DFT results

crystal	symmetry	system	method	average outward movement of the atoms coordinating the defect site [Å]	maximum host-atom displacement [Å]
Cd2HgSeTe2	C2	neutral Hg-on-Te antisite, 24-atom cell	DFT-PBEsol	0.083	0.501
ScPd5S	P4/mmm	neutral scandium antisite on the palladium site (Sc_{Pd}) (12-fold site), 28-atom cell	DFT-r2SCAN	0.021	0.183